First-principles data

clean (100) surface of TiN, bis(ethylcyclopentadienyl)ruthenium adsorbed on a full inhibitor layer of 1-octanethiol (bound by OctSH → C8H17S* + ½ H2; 5.6 per nm²), less one molecule per cell,, 1.78 nm² supercell; optB88-vdW//r²SCAN+rVV10 (remark: not checked against measurements; the reference layer relaxed to a lower form); energy change on adsorption of the intact molecule (negative if bound): -0.79 eV
bare (0001) face of cobalt, bis(cyclopentadienyl)cobalt adsorbed on a full inhibitor layer of acetic acid (bound by AcOH → C2H3O2* + ½ H2; 6.8 per nm²), 1.47 nm² supercell; rev-vdW-DF2//r²SCAN+rVV10 (remark: not checked against measurements; its electronic state is in doubt); energy change on adsorption of the intact molecule (negative if bound): -0.28 eV
bare Cu(110), MoCl5 adsorbed on a full inhibitor layer of aniline (bound by aniline → C6H6N* + ½ H2; 3.7 per nm²), 1.08 nm² cell; optB88-vdW//r²SCAN+rVV10 (remark: not checked against measurements; it binds more strongly between the inhibitors; the adsorbed precursor is ionized, so this holds only at about one per cell); energy change on adsorption of the intact molecule (negative if bound): -1.43 eV
Mo(C6H6)2-treated amorphous HfO2 (6.7 OH/nm², Mo(C6H6) adsorbed, C6H6 released), H2 adsorbed, 1.19 nm² supercell; ωB97M-V//r²SCAN+rVV10 (remark: not checked against measurements; one patch of a glass that a learned potential made; the precursor's own reaction is doubtful; the reference surface relaxed to a lower form); energy change on adsorption of the intact molecule (negative if bound): -0.09 eV
bare (110) face of tungsten, H2O adsorbed on a full inhibitor layer of diethyl sulfide (bound by Et2S → C2H5S* + C2H5*; 2.7 per nm²), 1.48 nm² supercell; rev-vdW-DF2//r²SCAN+rVV10 (remark: r2SCAN+rVV10 missed its lab check on layers' densities and losses; the reference surface relaxed to a lower form); energy change on adsorption of the intact molecule (negative if bound): -0.30 eV
a-Al2O3 (7.2 OH/nm²), bis(acetylacetonato)dioxomolybdenum adsorbed on a full inhibitor layer of aniline (bound by aniline + OH* → C6H6N* + H2O; 4.5 per nm²), 1.11 nm² supercell; optB88-vdW//r²SCAN+rVV10 (remark: not checked against measurements; crowded by its periodic images; one patch of a glass that a learned potential made; the slab has a lower form); energy change on adsorption of the intact molecule (negative if bound): -1.07 eV
bare (0001) face of ruthenium, tetrakis(dimethylamido)hafnium adsorbed on a full inhibitor layer of chlorotrimethylsilane (bound by SiMe3Cl → SiC3H8Cl* + ½ H2; 2.5 per nm²), less one molecule per cell,, 1.57 nm² supercell; rev-vdW-DF2//r²SCAN+rVV10 (remark: not checked against measurements; the inhibitors move aside, over an unknown barrier); energy change on adsorption of the intact molecule (negative if bound): -1.95 eV
a-SiO2 (4.1 OH/nm²), MoCl5 adsorbed on a full inhibitor layer of (dimethylamino)dimethyl(3,3,3-trifluoropropyl)silane (bound by SiMe2(C2H4CF3)(NMe2) + H* → SiC5H10F3* + C2H7N; 2.1 per nm²), 1.45 nm² supercell; rev-vdW-DF2//r²SCAN+rVV10 (remark: not checked against measurements; one patch of a glass that a learned potential made; the slab has a lower form); energy change on adsorption of the intact molecule (negative if bound): -0.50 eV
Cl-capped silicon (100)-(2×1) surface, one Cl on each atom of the dimers, Si3H8 adsorbed, 1.18 nm² supercell; ωB97M-V//r²SCAN+rVV10 (remark: not checked against measurements); energy change on adsorption of the intact molecule (negative if bound): -0.37 eV
β-Si3N4(0001) with Si-H and NH surface densities of 6.0 and 6.0 nm⁻², tricarbonyl(trimethylenemethane)ruthenium adsorbed, 1.50 nm² supercell; optB88-vdW//r²SCAN+rVV10 (remark: not checked against measurements); energy change on adsorption of the intact molecule (negative if bound): -0.65 eV
bare cubic TaN(100), distorted, MoCl5 adsorbed on a full inhibitor layer of 3-hexyne (bound by hexyne → C6H9* + ½ H2; 3.2 per nm²), 1.54 nm² cell; optB88-vdW//r²SCAN+rVV10 (remark: not checked against measurements; its electronic state is in doubt; the adsorbed precursor is ionized, so this holds only at about one per cell; the ideal slab's distortion is peculiar to this cell); energy change on adsorption of the intact molecule (negative if bound): -1.70 eV